Computed values

PdIn in Pm-3m by GGA-PBEsol -> bulk modulus 137 GPa
Cs₂AgSbCl₆ double perovskite(311) slab by r2SCAN+rVV10 (remark: perhaps lowered by a distortion) -> surface energy 0.3 J/m²
TiTa₄S₁₀ (titanium tantalum sulfide) in R3m, no. 160 by r2SCAN+rVV10 -> bulk modulus 52 GPa
low-pressure Mg₃BN₃(202̄1) slab by r2SCAN meta-GGA (remark: may be polar) -> surface energy 1.4 J/m²
Li₂MnN₂ (lithium manganese nitride) in P3̄m1, no. 164 by r2SCANh -> calculated least direct gap 2.04 eV, density 3.94 g/cm³, energy above competing phases -1 meV/atom
Ni₅Pt₂ intermetallic in Cmmm, no. 65 by r2SCAN meta-GGA -> density 13.41 g/cm³, energy above competing phases 3 meV/atom, cohesive energy 5.04 eV/atom, states at Fermi level 1.25 per eV per atom
B1 La1 N2 in P1̄, no. 2 by r2SCAN meta-GGA -> electronic permittivity by r2SCAN 6.25
Gd₈Lu₇CrO₂₄ (gadolinium lutetium chromium oxide) in P1̄, no. 2 by r2SCAN meta-GGA (remark: the magnetic order is undecided) -> magnetic moment 0.3 μB per atom
pyrite-type SiN₂, Cr replacing Si by r2SCAN, against HSE06's band edges -> defect's acceptor level, above the valence-band top 1.44 eV, defect's deepest level, from the nearer band edge 2.27 eV
Ca16 O32 Si7 V1 in P1, no. 1 by r2SCAN meta-GGA (remark: the magnetic order is undecided) -> largest atomic moment 0.65 μB, magnetisation 0.02 T, lead of parallel spins over the best other order 0.0 meV per magnetic atom
Cu21Ag19 in P1, (001) surface by RPBE -> surface energy 0.7 J/m²
Zr₂BS MAX phase by r2SCAN meta-GGA -> formation energy -1.4 eV per atom
Pu2Pd2In in P4/mbm by r2SCAN meta-GGA -> shear modulus 31 GPa, Young's modulus 84 GPa
Tl24CaHg7Br40 in I-4m2 by HSEsol -> formation energy -0.8 eV per atom
ZnInGaO₄ (zinc indium gallium oxide) in P2₁/m, no. 11 by r2SCAN+rVV10 -> formation energy -1.9 eV per atom
Sr₂RuTaO₆ (strontium ruthenium tantalum oxide) in C2/m, no. 12, (311̄) surface plane by r2SCAN meta-GGA -> surface energy 1.4 J/m²
Mg8Cd8O15S in P1 by r2SCANh -> formation energy -2.0 eV per atom
CsAuSnS3 in P4/mcc, (110) surface by r2SCAN+rVV10 -> surface energy 0.3 J/m²
Ba3 La2 Nb2 O15 Ti2 in P321, no. 150, non-spin-polarized by r2SCAN meta-GGA -> formation energy -3.4 eV per atom
Sc₂PtSi₃ (scandium platinum silicide) in P2₁/m, no. 11, (001) surface plane, slab: large by BEEF-vdW, on RPBE's structures -> adsorption energy of H by BEEF-vdW -0.19 eV, adsorption energy of CH3 by BEEF-vdW 0.22 eV, adsorption energy of H less that of CH3 by BEEF-vdW -0.41 eV
SrCo₂Al₉ intermetallic in P6/mmm, no. 191 by r2SCAN meta-GGA -> density 3.59 g/cm³, energy above competing phases -53 meV/atom, cohesive energy 4.03 eV/atom, states at Fermi level 0.13 per eV per atom; vs lab value: density = 3.49 g/cm³ (single crystal, measured density)
B1 Cu2 In1 Se4(102) slab in I4̄, no. 82 by r2SCAN+rVV10 -> surface energy 0.5 J/m²
LaV₃O₉ (lanthanum vanadium oxide) in P2₁/m, no. 11, (111) surface plane by r2SCAN meta-GGA -> adsorption energy of whole H2 in r2SCAN -0.13 eV
La₂Ga₄O₉ (lanthanum gallium oxide) in Pbam, no. 55, (111) surface plane by r2SCAN meta-GGA (remark: perhaps lowered by a distortion) -> surface energy 0.9 J/m²